Computed values

H interstitial in amorphous In-Sn-O (In:Sn = 9:1) by HISS (remark: a learned potential made the glass; the activation energy is too high, to judge by measurements on In-Ga-Zn oxides) => σ(Em) for long-range migration from the deepest site, over samples, q = +1 0.25 eV
interstitial H in amorphous In-Ga-Zn oxide (In:Ga:Zn = 2:2:1) by r²SCAN (remark: a learned potential made the glass; the activation energy is too high, to judge by measurements) => σ(Em) for long-range migration from the deepest site, over samples, q = +1 0.12 eV